{"formula": "C diffusion in bulk hcp Ru", "xc": "r2SCAN meta-GGA", "remark": "this method missed its lab check", "activation enthalpy of diffusion, including any defect formation enthalpy [eV]": 1.46}
{"formula": "Al3Hf", "sg": "I4/mmm", "case": "interstitial Al, D022 structure", "xc": "RPBE + transition-state theory with r2SCAN vibrations", "remark": "the same calculation in r2SCAN missed its lab check on diffusion in compounds", "base-10 logarithm of the c-axis defect diffusivity in cm²/s at 300 °C": -12.3}
{"formula": "NEt3 adsorbed on Mo(110), with half a layer of O in threefold hollows (2×1)", "case": "coverage 0.89 per nm², intact", "xc": "r2SCAN+rVV10", "remark": "not checked against measurements", "adsorption energy (negative if bound) [eV]": -0.97}
{"formula": "hydroxylated (1̄11) face of monoclinic-phase HfO₂ bearing 2.3 terminal and 2.3 bridging OH groups per square nanometer", "case": "C atom (in C8H21HfN2O; bonded to 3 H and C; one of 4 alike) of the adsorbed product of the step O-Hf(NEt2)3* + H2O → O-Hf(NEt2)2(OH)* + HNEt2 (earlier: Hf(NEt2)4 binds at O-H and loses NEt2 as HNEt2), coverage 0.76 per nm²", "xc": "PBEsol ΔSCF on r2SCAN+rVV10 geometries", "remark": "its lab check passed, but had no case like this; the product may have lower forms", "C 1s BE (vs. E_vac of the adsorbate-free surface, one-point calibration to experiment) [eV]": 289.66}
{"formula": "Li interstitial in a-Si₄O₅N₂", "case": "charge +1, Fermi level at mid-gap, mean over cells' lowest sites", "xc": "r2SCAN+rVV10 on r2SCAN geometries", "remark": "not checked against measurements; a learned potential made the glass", "heat of solution relative to bulk Li [eV]": -1.46, "solution energy referenced to the isolated Li atom [eV]": -3.08}
{"formula": "SiCl₂F* → SiClF* + Cl* on the Si-terminated tetragonal WSi₂(112) surface", "xc": "rev-vdW-DF2", "remark": "not checked against measurements", "reaction energy for separately adsorbed reactants and products [eV]": -0.31}
{"formula": "Cu3Au-type HfIr₃", "case": "r2SCAN structure", "xc": "LAK + Boltzmann transport with a constant relaxation time", "remark": "the same calculation in r2SCAN missed its lab check on Hall coefficients for a constant mean free path", "ordinary RH (295 K, B → 0) [×10⁻¹⁰ m³/C]": 2.20}
{"formula": "charge-compensated Y-doped tetragonal HfO₂ (P42/nmc) with Y on 18.8% of cation sites and vacancies on 4.69% of O sites", "case": "stress-free, one quasi-random Hf26Y6O61 cell", "xc": "HSE06 hybrid DFT", "remark": "not checked against measurements; the tetragonal cell is distorted, and is tetragonal only on average; nearer to cubic than to tetragonal", "calculated band gap (counting any defect levels) [eV]": 5.9}